Calculated properties

With DFT-PBEsol, we obtain for VRe [R-3m] a density of states within about 0.2 eV of the Fermi energy of 0.876 states/eV per atom, an average v_F of 5.168 10⁵ m/s and a ΔE relative to Imma of 368.9 meV atom⁻¹.
With DFT-r2SCAN, we obtain for NbMnFe [Imma] a volume of 12.7 Å3/atom.